Computed values

| compound | space group | case | functional | result |
|---|---|---|---|---|
| tetragonal Cs$_{2}$PtF$_{5}$ | P4/mmm | - | r2SCAN meta-GGA | valence-band separation E$_{v1}$ − E$_{v2}$ within the VBM spin channel 1.05 eV |
| orthorhombic Sr$_{2}$YFeO$_{5}$ | Cmc2$_{1}$ | - | r2SCAN+U | stiffness coefficient c$_{11}$ 237 GPa; stiffness coefficient c$_{12}$ 73.2 GPa; stiffness coefficient c$_{13}$ 57.8 GPa; stiffness coefficient c$_{22}$ 195 GPa; stiffness coefficient c$_{23}$ 54.5 GPa; stiffness coefficient c$_{33}$ 120 GPa |
| CaNiOTe | P21/m | - | r2SCAN meta-GGA | pressure coefficient of the band gap dE_g/dP -33.6 meV/GPa; theoretical V(dE_g/dV) 2.33 eV; theoretical volume deformation potential of the minimum direct band gap 1.25 eV; d(log moment)/d(log volume) 0.72; B 69.3 GPa |
| ScRhIrGa | Pmmm | - | r2SCAN meta-GGA | average interband ε₂ between 800 and 2500 nm 39 |
| triclinic Li$_{2}$PbTcCl$_{8}$ | P$\bar{1}$ | - | r2SCAN+rVV10 | average partial charge on lithium by Bader partitioning 0.90 e; average partial charge on lead by Bader partitioning 1.37 e; average partial charge on technetium by Bader partitioning 1.72 e; average partial charge on chlorine by Bader partitioning -0.61 e |
| rhombohedral Cs$_{2}$Ti(IO$_{3}$)$_{6}$ | R$\bar{3}$ | - | HSE06 hybrid DFT | theoretical smallest valence-to-conduction band separation at the same k-point 4.19 eV; theoretical electronic band gap E$_{g}$ with SOC included 4.03 eV; theoretical minimum direct band gap with spin-orbit coupling 4.15 eV |
| MgAu4Ga | Cmmm | - | r2SCAN meta-GGA | DOS at E$_{F}$ with SOC 0.27 per eV per atom |
| triclinic Li$_{4}$FeCrO$_{6}$ | P1 | - | r2SCAN+U shifted to the HSE06 gap | principal index of refraction at λ = 589 nm with vibration direction 49° from c 2.22; principal index of refraction at λ = 589 nm with vibration direction 46° from c 2.66; refractive index at 589 nm for light polarized at 19° to b 2.78 |
| monoclinic Cu$_{2}$SnS$_{2}$ | Pm | 119Sn Mössbauer parameters | r2SCAN meta-GGA | δ(Sn) relative to CaSnO$_{3}$ or SnO$_{2}$ 3.53 mm/s; Mössbauer quadrupole splitting of tin 1.07 mm/s; Sn-site V$_{zz}$ -12.8 ×10²¹ V/m²; tin electric field gradient (EFG) asymmetry parameter 0.15 |
| orthorhombic TiSnBi | Fddd | - | r2SCAN meta-GGA | closest Ti–Ti contact distance 2.87 Å; shortest Ti–Sn distance 2.92 Å; shortest Ti–Bi distance 2.98 Å |
| Cu5InSi | P4/mmm | - | r2SCAN meta-GGA | wavelength of the reflectance dip 510 nm; reflectivity at the dip 46 % |
| trigonal Ba$_{3}$Mg$_{2}$Au$_{4}$In$_{2}$ | P$\bar{3}$m1 | - | r2SCAN meta-GGA | Ba 5d partial density of states at the Fermi level per eV per Ba atom 0.70; Au 5d partial density of states at the Fermi level per eV per Au atom 0.070; In 5s partial density of states at the Fermi level per eV per In atom 0.042; In 5p partial density of states at the Fermi level per eV per In atom 1.31 |
| monoclinic Cs$_{4}$AgBi | C2/c | - | r2SCAN meta-GGA | per-atom electron population of the occupied Cs(5p) states 6.0; occupied Cs 5p band centre relative to the VBM -10.31 eV; per-atom electron population of the occupied Ag(4d) states 10; occupied Ag 4d band centre relative to the VBM -4.23 eV; per-atom electron population of the occupied Bi(6s) states 1.9; occupied Bi 6s band centre relative to the VBM -9.09 eV |
| V2MoFe | P4/mmm | - | r2SCAN meta-GGA | saturation magnetisation μ_0M_s 0.13 T; spin polarization of the density of states at the Fermi level 15 % |
| monoclinic La$_{3}$Ni$_{3}$In$_{8}$ | C2/m | - | r2SCAN meta-GGA | per-atom electron population of the occupied In(5s) states 1.1; barycentre of the filled part of the In 5s band referenced to the Fermi energy -5.74 eV; per-atom electron population of the occupied In(5p) states 2.0; barycentre of the filled part of the In 5p band referenced to the Fermi energy -2.74 eV |
| hexagonal MgMnB$_{4}$ | P6/mmm | - | r2SCAN meta-GGA | average interband ε₂ between 800 and 2500 nm 18 |
| RbUO2(NO3)3 | R-3c | - | r2SCAN meta-GGA | average partial charge on rubidium by Bader partitioning 0.92 e; average partial charge on uranium by Bader partitioning 3.05 e; average partial charge on nitrogen by Bader partitioning 0.89 e; average partial charge on oxygen by Bader partitioning -0.60 e |
| monoclinic AlSbI$_{6}$ | C2/m | - | r2SCAN+rVV10 | valence-band separation E$_{v1}$ − E$_{v2}$ 0.00 eV |
| tetragonal La$_{5}$Ag$_{4}$Zn | P4/mmm | - | r2SCAN meta-GGA | ε″ (interband, 3 eV) 7.2; ε″ (interband, 5 eV) 5.3 |
| monoclinic Cs$_{6}$HI$_{2}$Cl$_{3}$ | C2/m | - | r2SCAN+rVV10 | H-site V$_{zz}$ -0.009 ×10²¹ V/m²; hydrogen electric field gradient (EFG) asymmetry parameter 0.98; abs(C$_{Q}$) for H 0.0006 MHz; highest-frequency H NQR line 0.0006 MHz; I-site V$_{zz}$ -1.38 ×10²¹ V/m²; iodine electric field gradient (EFG) asymmetry parameter 0.89 |
| Tb5NiPb3 | P63/mcm | - | r2SCAN meta-GGA | plasma frequency 2.13 eV; root-mean-square Fermi velocity 2.30 ×10⁵ m/s; ρ·λ 28.0 ×10⁻¹⁶ Ω m²; minimum unscreened plasma frequency 1.66 eV; maximum plasma energy ħω_p 2.85 eV; figure of merit ρλ along the optimal transport axis 18.0 ×10⁻¹⁶ Ω m² |
| tetragonal BaMg$_{2}$RhIn | P4/mmm | - | r2SCAN meta-GGA | d(log moment)/d(log volume) -0.27; B 50.5 GPa |
| TlCoFe2Cl8 | P-1 | - | r2SCAN+U+rVV10 | saturation magnetisation μ_0M_s 0.23 T; spin polarization of the density of states at the Fermi level -100 % |
| NaPbB5O9 | P21/c | - | r2SCAN meta-GGA | hull distance 0.0 meV atom⁻¹; cohesive energy per atom 6.22 eV per atom; calculated density 4.01 g/cm³; formation enthalpy with spin-orbit coupling -2.425 eV per atom |